formula & space group & theory & remark & formation energy [eV per atom] \\
\hline
cesium gold iodide (Cs3AuI2) & #139 & GGA-PBEsol & - & -1.17 \\
HfZr3Ga4 & Cm & r²SCAN & - & -0.70 \\
TiRe3S5Te3 & #156 & GAM & doubtful: it includes the strain energy of another functional's geometry & 0.05 \\
MgGeP2O8 & #12 & revTPSS & doubtful: it includes the strain energy of another functional's geometry & -2.17 \\
magnesium mercury zinc sulfide (Mg2Hg2ZnS5) & #8 & r²SCAN & - & -0.95 \\
Y-Ti-Pt-Pd compound YTiPtPd & #216 & vdW-DF2 & - & -0.81 \\
rubidium sodium tantalum oxide (RbNaTa2O6) & #225 & r²SCAN & - & -2.87 \\
chromium boride (CrB3) & #166 & PET-OMat-S (machine-learned potential) & - & -0.26 \\
KSnBr3 (potassium tin tribromide) & #161 & PBEsol+SOC & doubtful: it includes the strain energy of another functional's geometry & -1.30 \\
Al2B2P3Sb & #160 & LDA & - & -0.18 \\
PdAg & P-6m2 & BEEF-vdW & - & -0.06 \\
ordered SnS0.5Se0.5 & #141 & WC & - & -0.45 \\
KNa2Au3SbP & #160 & HSE & - & -0.46 \\
Pd-Al compound PdAl2 & #189 & rSCAN & doubtful: it includes the strain energy of another functional's geometry & -0.59 \\
YHfPt4Ga2 & P-6m2 & BEEF-vdW & - & -0.96 \\
indium bismuth sulfide (InBiS2) & #13 & PET-OMat-S (machine-learned potential) & - & -0.39 \\